Simulation summary

According to RS-DDH, a substitutional Ge impurity at the Ga site (GeGa) in Al5As6Ga in #115 (1/4 substitution) (remark: doubtful) has a net spin moment of the cell of 0.500 μB and a largest spin moment on one atom of 0.083 μB.